Computed values

Calculations on an O atom (bonded to 3 In; 3.21 Å from the defect) at interstitial H (charge -1; as H on metal; nearest metals Zn at 1.7 Å, Zn at 1.9 Å, In at 2.2 Å, Ga at 2.7 Å and Ga at 3.1 Å) in InGaZnO4 (amorphous, quench rate = 3 K/ps) with HSE06 on r²SCAN geometries (remark: such values missed their lab check; a learned potential made the glass; usually not the lowest form at this charge; includes a lasting rearrangement of the glass) yield a ¹⁷O NMR quadrupolar coupling parameter C_Q of 4.65 MHz. Calculations on an O atom (bonded to 4 In at 2.08 to 2.40 Å) in amorphous In2O3 (no defects, quench #4) with LAK on r²SCAN geometries (remark: such values missed their lab check; a learned potential made the glass) yield a ¹⁷O NMR quadrupolar coupling parameter C_Q of -1.16 MHz. Calculations on an O atom (bonded to 1 In, 1 Ga and 1 Zn at 1.81 to 2.07 Å) in amorphous In-Ga-Zn oxide (In:Ga:Zn = 2:2:1) (defect-free, quenched sample 4) with r²SCAN (remark: such values missed their lab check; a learned potential made the glass) yield a ¹⁷O NMR quadrupolar coupling parameter C_Q of -4.94 MHz and an asymmetry parameter of the nuclear quadrupole interaction of 0.69. Calculations on an O atom (bonded to 1 In and 2 Zn; 3.96 Å from the defect) at an O vacancy (charge 0; the missing O was bonded to 1 In, 1 Ga and 1 Zn; nearest metals Ga at 1.6 Å, Zn at 1.7 Å, In at 2.3 Å, In at 3.0 Å and Zn at 3.1 Å) in amorphous 4:2:3 indium-gallium-zinc oxide with LAK on r²SCAN geometries (remark: such values missed their lab check; a learned potential made the glass) yield a ¹⁷O NMR quadrupolar coupling parameter C_Q of -2.99 MHz. With HSE06 on r²SCAN geometries, we obtain for an O atom (bonded to 2 In and 2 Zn; 3.33 Å from the defect) at interstitial H (charge +1; as a hydroxyl; nearest metals Zn at 2.5 Å, Zn at 2.5 Å, Zn at 2.5 Å, Zn at 2.6 Å and Zn at 2.7 Å) in amorphous In-Zn-O with In:Zn = 1:3 (remark: such values missed their lab check; a learned potential made the glass) a ¹⁷O NMR quadrupolar coupling parameter C_Q of 0.85 MHz. With HSE06 on r²SCAN geometries, we obtain for an O atom (bonded to 2 In and 2 Zn; 2.74 Å from the defect) at an O vacancy holding one H (charge -1; as H on metal; the missing O was bonded to 2 In and 1 Zn; nearest metals In at 1.6 Å, In at 1.8 Å, Zn at 2.3 Å, In at 3.2 Å and In at 3.3 Å) in amorphous In-Zn-O with In:Zn = 1:1 (remark: such values missed their lab check; a learned potential made the glass; the structure isn't a minimum in HSE06; it may ionize in a larger cell; metals trap two of the electrons, and in HSE06 such forms are almost never as stable as charge +1) a ¹⁷O NMR quadrupolar coupling parameter C_Q of 1.56 MHz. Calculations on an O atom (bonded to 3 Ga; 3.07 Å from the defect) at an O vacancy holding two H (charge +2; as one H on metal and a hydroxyl; the missing O was bonded to 1 In and 2 Ga; nearest metals In at 1.8 Å, Ga at 1.8 Å, Ga at 2.7 Å, Ga at 2.9 Å and Ga at 3.5 Å) in amorphous In-Ga oxide (In:Ga = 3:1) with r²SCAN (remark: such values missed their lab check; a learned potential made the glass) yield a ¹⁷O NMR quadrupolar coupling parameter C_Q of 7.05 MHz and an asymmetry parameter of the nuclear quadrupole interaction of 0.24. With r²SCAN, we obtain for an O atom (bonded to 3 In and 1 Ga; 3.72 Å from the defect) at an O vacancy (charge 0; the missing O was bonded to 3 In and 1 Zn; nearest metals In at 1.7 Å, In at 2.1 Å, Zn at 2.3 Å, In at 2.4 Å and Zn at 3.3 Å) in amorphous 4:1:1 indium-gallium-zinc oxide (remark: such values missed their lab check; a learned potential made the glass; it may ionize in a larger cell) a ¹⁷O NMR quadrupolar coupling parameter C_Q of 2.04 MHz and an asymmetry parameter of the nuclear quadrupole interaction of 0.77.